Calculated properties

With PBE, we obtain for Sc2TaNbO8 (P-1) (2 + 2 superlattice) a hole effective mass (harmonic mean over directions) of 2.558 m0.
Calculations on rhombohedral ScInB2O6 (R-3, No. 148) (SL with (m, n) = (1, 1)) with LDA yield a hole effective mass (harmonic mean over directions) of 1.502 m0.
Calculations on CsKSn2I6 (P4/mmm) (1 + 1 superlattice) with PBE yield a hole effective mass (harmonic mean over directions) of 0.051 m0.
With GFN1-xTB (tight binding), we obtain for trigonal MoWS3Se (P3m1, No. 156) (SL with (m, n) = (2, 2)) a hole effective mass (harmonic mean over directions) of 0.794 m0.